hybrid DFT (HSE06) predicts that the (203) surface of K6Pb2O5 [P-1] (ending in PbO over K12Pb2O8, from the bulk band edges) has an electron affinity of 0.54 eV.